DFT results

Task: estimate the PET-OMat-S (machine-learned potential) result for monoclinic ordered Ba₀.₇₅Sr₀.₂₅Pb [No. 8].
Answer: energy of formation -0.58 eV per atom

Task: estimate the r2SCAN result for an orthorhombic ordered Mg₀.₆Zn₀.₄O(001) slab [No. 71] (15.0 Å film) (remark: doubtful: it includes the strain energy of another functional's geometry).
Answer: surface energy 2.36 J/m²